DFT results

At the PET-OMAD-S (machine-learned potential) level, phosphorus on the selenium site (next to 6 Pb) in MgPb5SSe5 (P2/m) (1 in 10) shows a substitutional energy of 1.4 eV.
According to r²SCAN, germanium on the antimony site (site 1 of 4) in Al7AsP2Sb4 (R3m) (1 in 16) has a substitutional energy of 0.7 eV.
According to r²SCAN, nitrogen on the sulfur site (site 5 of 5) in ordered ZrS1.25Se0.25Te0.5 (Pm) (1 in 15) (remark: doubtful: it includes the strain energy of another functional's geometry) has a substitutional energy of 1.0 eV.
At the GGA-PBEsol level, zinc on the arsenic site (next to 6 Zr) in ordered Hf0.25Zr0.75Sb0.5As0.5 (P3m1) (1 in 8) shows a substitutional energy of 2.8 eV.
According to BLYP, Pt substituting for Nb in Nb (Im-3m) (1 in 32) (remark: doubtful: it includes the strain energy of another functional's geometry) has a substitutional energy of -1.7 eV.
At the SCAN+rVV10 level, tellurium on the germanium site in alpha-GeSe (1 in 16) (remark: doubtful: it includes the strain energy of another functional's geometry) shows a substitutional energy of 1.4 eV.
According to SevenNet-l3i5 (machine-learned potential), silicon on the arsenic site (site 1 of 4) in ordered Ga0.875Al0.125As (Cmm2) (1 in 16) has a substitutional energy of 1.1 eV.
At the optB88-vdW level, iodine on the tellurium site (3-fold site) in Sb2SnTe4 (R-3m) (1 in 16) (remark: doubtful: it includes the strain energy of another functional's geometry) shows a substitutional energy of -0.1 eV.